DFT results

When 4H-Ag [P63/mmc] (+2% biaxial strain in the (0001) plane, other dimensions held) is calculated with DFT (PBEsol), the lowest Γ-point phonon frequency excluding acoustic modes (imaginary reported as negative) is 51.91 cm⁻¹.
When TiRh₂Ga [I4/mmm, No. 139] is calculated with PET-OMat-S (machine-learned potential), the lowest Γ-point phonon frequency excluding acoustic modes (imaginary reported as negative) is 137.4 cm⁻¹.
When NbPt [Pmma, No. 51] (+1.8% [010]/[001] shear strain) is calculated with PET-OMat-S (machine-learned potential), the lowest Γ-point phonon frequency excluding acoustic modes (imaginary reported as negative) is 84.44 cm⁻¹.
When InAl₃P₄ [Amm2, No. 38] is calculated with DFT (r2SCAN), the lowest Γ-point phonon frequency excluding acoustic modes (imaginary reported as negative) is 73.04 cm⁻¹, the mean κ_lat (T = 300 K) is 38.05 W/(m K) and the average lattice thermal conductivity of the isotopically pure crystal at 300 K is 38.13 W/(m K).
When PbC₂N₂S₂ [P1̄, No. 2] is calculated with rVV10, the lowest Γ-point phonon frequency excluding acoustic modes (imaginary reported as negative) is 24.79 cm⁻¹.
When Au₃Cu [P4/mmm, No. 123] is calculated with EAM (force field), the lowest Γ-point phonon frequency excluding acoustic modes (imaginary reported as negative) is 63.87 cm⁻¹.
We ran PET-OMat-S (machine-learned potential) on CuGa7 [Fm-3m] (on the lattice of AgGa7) and found that its lowest Γ-point phonon frequency excluding acoustic modes (imaginary reported as negative) is -47.76 cm⁻¹.
We ran PET-OMAD-S (machine-learned potential) on CsRbV2N4 [F-43m] (-2% uniaxial strain along [110]) and found that its lowest Γ-point phonon frequency excluding acoustic modes (imaginary reported as negative) is -39.45 cm⁻¹.